Bi3SbSe6, atomically thin sheet by PBE (remark: doubtful: it includes the strain energy of another functional's geometry) -> ΔE_f -0.34 eV per atom
Sn3CdO4 (space group C2/m) by SevenNet-0 (machine-learned potential) (remark: doubtful: it includes the strain energy of another functional's geometry) -> ΔE_f -1.12 eV per atom
B20 NiSi (space group P213) by MACE-MPA-0 (machine-learned potential) -> ΔE_f -0.46 eV per atom; vs observed: NiSi (Pnma): formation enthalpy -89.6 kJ/mol (298 K)
Cs2ZnSeSO6 (space group R-3m), R-3m order with 100% unlike pairs by PBEsol -> ΔE_f -1.49 eV per atom